r2SCAN predicts that Ag5Au5In in P-1 has an Ag-4d N(EF) per eV per Ag atom of 0.039, an Au-5d N(EF) per eV per Au atom of 0.074, an In-5s N(EF) per eV per In atom of 0.11 and an In-5p N(EF) per eV per In atom of 0.56.

r2SCAN predicts that Ge₃SbV₁₂ in Pmmm, No. 47 has a V-3d N(EF) per eV per V atom of 1.44, a Ge-4s N(EF) per eV per Ge atom of 0.013, a Ge-4p N(EF) per eV per Ge atom of 0.15, a Sb-5s N(EF) per eV per Sb atom of 0.010 and a Sb-5p N(EF) per eV per Sb atom of 0.087.

r2SCAN predicts that intermetallic Ca₄PdGa₃ in Pmm2, No. 25 has a Ca-3d N(EF) per eV per Ca atom of 0.33, a Pd-4d N(EF) per eV per Pd atom of 0.15, a Ga-4s N(EF) per eV per Ga atom of 0.028 and a Ga-4p N(EF) per eV per Ga atom of 0.66.

r2SCAN predicts that Ta5Ru6Al in Immm has a Ta-5d N(EF) per eV per Ta atom of 0.65, a Ru-4d N(EF) per eV per Ru atom of 0.58 and an Al-3p N(EF) per eV per Al atom of 0.23.

r2SCAN gives the dysprosium manganese boride DyMnB₄ in Pbam, No. 55 a Dy-5d N(EF) per eV per Dy atom of 0.22, a Mn-3d N(EF) per eV per Mn atom of 0.81 and a B-2p N(EF) per eV per B atom of 0.11.

r2SCAN gives KPtUS3 in Cmcm a Pt-5d N(EF) per eV per Pt atom of 0.53, a U-6d N(EF) per eV per U atom of 0.13, a U-5f N(EF) per eV per U atom of 1.34 and a S-3p N(EF) per eV per S atom of 0.17.

r2SCAN+U+rVV10 gives the thallium copper nickel bromide Tl₃Cu₂NiBr₉ in P3̄m1, No. 164 a Tl-6s N(EF) per eV per Tl atom of 0.00, a Tl-6p N(EF) per eV per Tl atom of 0.011, a Cu-3d N(EF) per eV per Cu atom of 0.38, a Ni-3d N(EF) per eV per Ni atom of 0.10 and a Br-4p N(EF) per eV per Br atom of 0.35.

r2SCAN predicts that intermetallic Pt₂AuZn₂ in P4/mbm, No. 127 has a Pt-5d N(EF) per eV per Pt atom of 0.19, an Au-5d N(EF) per eV per Au atom of 0.071 and a Zn-3d N(EF) per eV per Zn atom of 0.010.

r2SCAN predicts that intermetallic CoAu₂Sn₄ in C2/m, No. 12 has a Co-3d N(EF) per eV per Co atom of 0.85, an Au-5d N(EF) per eV per Au atom of 0.080, a Sn-5s N(EF) per eV per Sn atom of 0.068 and a Sn-5p N(EF) per eV per Sn atom of 0.34.

r2SCAN gives La8ZnGa2 in C2/m a La-5d N(EF) per eV per La atom of 0.97, a La-4f N(EF) per eV per La atom of 0.11, a Zn-3d N(EF) per eV per Zn atom of 0.016, a Ga-4s N(EF) per eV per Ga atom of 0.030 and a Ga-4p N(EF) per eV per Ga atom of 0.34.

r2SCAN gives intermetallic NbV₄Cr₅ in P4/mmm, No. 123 a Nb-4d N(EF) per eV per Nb atom of 0.52, a V-3d N(EF) per eV per V atom of 1.00 and a Cr-3d N(EF) per eV per Cr atom of 0.73.

r2SCAN+rVV10 gives intermetallic La₆CoBi₂ in Amm2, No. 38 a La-5d N(EF) per eV per La atom of 0.66, a La-4f N(EF) per eV per La atom of 0.066, a Co-3d N(EF) per eV per Co atom of 0.24, a Bi-6s N(EF) per eV per Bi atom of 0.010 and a Bi-6p N(EF) per eV per Bi atom of 0.10.

r2SCAN predicts that CGaMn₂ MAX phase in P6₃/mmc, No. 194 has a Mn-3d N(EF) per eV per Mn atom of 0.65, a Ga-4s N(EF) per eV per Ga atom of 0.009, a Ga-4p N(EF) per eV per Ga atom of 0.11 and a C-2p N(EF) per eV per C atom of 0.038.

r2SCAN predicts that intermetallic Sc₈IrAg₂ in C2/m, No. 12 has a Sc-3d N(EF) per eV per Sc atom of 0.48, an Ir-5d N(EF) per eV per Ir atom of 0.11 and an Ag-4d N(EF) per eV per Ag atom of 0.038.

r2SCAN gives intermetallic MgPd₆In₃ in P2₁/m, No. 11 a Pd-4d N(EF) per eV per Pd atom of 0.24, an In-5s N(EF) per eV per In atom of 0.075 and an In-5p N(EF) per eV per In atom of 0.35.

r2SCAN gives Al₂Cu₂FePdTi₂ in P4̄m2, No. 115 a Ti-3d N(EF) per eV per Ti atom of 1.30, a Fe-3d N(EF) per eV per Fe atom of 0.40, a Pd-4d N(EF) per eV per Pd atom of 0.20, a Cu-3d N(EF) per eV per Cu atom of 0.23 and an Al-3p N(EF) per eV per Al atom of 0.34.

r2SCAN gives intermetallic TiNi₆Zn₃ in P2₁/m, No. 11 a Ti-3d N(EF) per eV per Ti atom of 0.62, a Ni-3d N(EF) per eV per Ni atom of 0.46 and a Zn-3d N(EF) per eV per Zn atom of 0.011.

r2SCAN predicts that intermetallic Ca₂Zn₄Ga₃Sn in P4̄m2, No. 115 has a Ca-3d N(EF) per eV per Ca atom of 0.27, a Zn-3d N(EF) per eV per Zn atom of 0.012, a Ga-4s N(EF) per eV per Ga atom of 0.042, a Ga-4p N(EF) per eV per Ga atom of 0.49, a Sn-5s N(EF) per eV per Sn atom of 0.042 and a Sn-5p N(EF) per eV per Sn atom of 0.27.

r2SCAN predicts that Sc3Se3S in I4132 has a Sc-3d N(EF) per eV per Sc atom of 0.80, a Se-4p N(EF) per eV per Se atom of 0.11 and a S-3p N(EF) per eV per S atom of 0.039.

r2SCAN gives the copper zirconium nitride CuZr₆N₄ in Cmcm, No. 63 a Cu-3d N(EF) per eV per Cu atom of 0.13, a Zr-4d N(EF) per eV per Zr atom of 0.46 and a N-2p N(EF) per eV per N atom of 0.083.

r2SCAN gives intermetallic La₂Rh₄InSn₃ in P4̄m2, No. 115 a Sn-5p N(EF) per eV per Sn atom of 0.48.

r2SCAN+rVV10 gives CaPt4Bi12 in Im-3 a Ca-3d N(EF) per eV per Ca atom of 0.33, a Pt-5d N(EF) per eV per Pt atom of 0.36, a Bi-6s N(EF) per eV per Bi atom of 0.074 and a Bi-6p N(EF) per eV per Bi atom of 0.46.

r2SCAN gives Ba2In4Ga3Ge in P-4m2 a Ge-4p N(EF) per eV per Ge atom of 0.27.

r2SCAN predicts that the lanthanum iron silicide LaFe₉Si₄ in I4/mcm, No. 140 has a La-5d N(EF) per eV per La atom of 0.71, a La-4f N(EF) per eV per La atom of 0.11, a Fe-3d N(EF) per eV per Fe atom of 0.67 and a Si-3p N(EF) per eV per Si atom of 0.41.